Computed values

formula; space group; method; result
lanthanum iron cobalt silicide La2FeCoSi2; P-4m2, no. 115; r2SCAN; "elastic constant (C11) 138 GPa; elastic constant (C12) 13.1 GPa; elastic constant (C13) 34.9 GPa; elastic constant (C33) 46.9 GPa; elastic constant (C44) 24.4 GPa; elastic constant (C66) 83.2 GPa"
SrMg3Pd2 intermetallic; P6/mmm, no. 191; r2SCAN; "unscreened plasma energy of free electrons 4.88 eV; least unscreened plasma energy over polarisations 4.14 eV; lowest plasmon 7.01 eV; plasmonic quality −ε1/ε2 at 633 nm 2.3; sunlight absorbed by an opaque piece 23 %; daylight through a 10 nm film 55 %"